Computed values

crystal	symmetry	case	functional	result
YZr2Co2NiSb3	P3m1	temperature: 300	Boltzmann equation in the hybrid HSE06	HSE06-BTE ⟨κ_l⟩ at 300 K 12.62 W/(m·K); HSE06 Boltzmann-transport lattice thermal conductivity κ_l along the poorest-conducting direction at 300 K 11.61 W/(m·K); max-to-min anisotropy ratio of the phonon thermal conductivity at 300 K from HSE06 BTE calculations 1.13; mean relative phonon linewidth at 300 K (BTE, HSE06) 0.48 %; proportion of lattice thermal conductivity due to interband phonon tunnelling at 300 K (Boltzmann transport, HSE06) 1.71 %
KNa2AlF6	R3	-	r2SCAN	static relative permittivity 6.7
Al2SiSe	I-42d	-	r2SCAN	high-frequency dielectric constant ε_∞ (r2SCAN) 8.94
Sr3Ca2Ge2N6	C2/m	-	Meep, on r2SCAN with the gap of HSE06	wire-grid polarizer extinction ratio at 193 nm 43.6 dB; transmission of the wire grid at 193 nm 27 %
Fe5Co6Al	Immm	-	r2SCAN	calculated electronic band gap 0.00 eV
ScHfNb4(01-12)	P-3m1	-	PBEsol	surface energy 1.93 J m-2
Ca2V2O7 (calcium pyrovanadate)	Ima2	-	r2SCAN, for one domain at 0 K	absolute value of the piezoelectric charge constant d_33 along the c axis 7.0 pC/N
Y2Tc3Ru	P63/mmc	-	r2SCAN	bulk modulus B 175 GPa
YWN3	Pna2_1	-	r2SCANh	optical permittivity ε_opt 9.99; lowest zone-centre optical mode frequency 83 1/cm; maximum zone-center phonon frequency with LO-TO splitting 991 1/cm
beta-ruthenium tetraphosphide	-	temperature: 300	r2SCAN	κ_L along the highest-κ direction at 300 K (r2SCAN, BTE) 28.56 W/(m·K); κ_L (avg., isotopically pure, 300 K, r2SCAN-BTE) 28.66 W/(m·K); four-phonon contribution to the total scattering rate of heat-carrying phonons at 300 K (BTE, r2SCAN) 1.7 %; phonon mean free path at 50% cumulative lattice thermal conductivity at 300 K (BTE, r2SCAN) 130.4 nm; lattice thermal conductivity κ_a at 300 K from r2SCAN BTE calculations 28.44 W/(m·K); lattice thermal cond. κ_latt ∥ b (T = 300 K, r2SCAN, Boltzmann eq.) 27.66 W/(m·K)
V3Mn3Si2	R32	-	r2SCAN	decomposition energy (negative if stable) 33 meV/atom; Fermi-level density of states 0.65 per eV per atom
Ag2ZnSiTe4	Pmn2_1	-	HSE06	calculated minimum direct energy gap 1.08 eV
PbSn3Ge2Te6	P3m1	-	r2SCAN+rVV10	atomic volume 30.6 Å³ per atom
Ca2Pd2Zn	Immm	(001) surface	r2SCAN	surface energy 0.80 J m-2
Ru2BeSi	Fm-3m	-	r2SCAN	atomic volume 11.5 Å³ per atom
SrCaLuInTe4	P2/m	-	HSE06	calculated electronic band gap 1.32 eV